Task: estimate the PBE result for the (001) surface of B20 NiSi in P213 (6.7 Å film) (remark: doubtful: it includes the strain energy of another functional's geometry).
Answer: specific surface energy 0.84 J/m^2

Q: What does optB88-vdW give for a barium disilicide(11-20) slab in P6/mmm (film 10.2 angstroms in thickness) (remark: doubtful: it includes the strain energy of another functional's geometry)?
A: The specific surface energy is 0.40 J/m^2.